Calculated properties

Calculations on a (100) slab of orthorhombic ordered Zr0.5Ti0.5Si (Pmn21) (5.6 Å thick film) with PBEsol yield an average nearest-neighbor distance ⟨d_NN⟩ of 2.484 Å, a height difference between the highest and lowest nuclei in the film of 3.883 Å and a minimum nearest-neighbour distance of 2.382 Å.

With PBEsol, we obtain for a (001) slab of pyrite-type CdS2 (9.4 Å thick film) an average nearest-neighbor distance ⟨d_NN⟩ of 2.265 Å, a height difference between the highest and lowest nuclei in the film of 7.717 Å and a minimum nearest-neighbour distance of 2.079 Å.

With PBE, we obtain for the (110) surface of Na2CdSi (F-43m) (9.9 Å film) an average nearest-neighbor distance ⟨d_NN⟩ of 2.847 Å, a height difference between the highest and lowest nuclei in the film of 8.950 Å and a minimum nearest-neighbour distance of 2.746 Å.

Calculations on a sheet of MoSeS (C2/m) (2 layers) with r2SCAN+D3(BJ) yield an average nearest-neighbor distance ⟨d_NN⟩ of 2.441 Å, an out-of-plane distance between the outermost atoms of 9.853 Å and an average spacing between adjacent layers of 6.434 Å.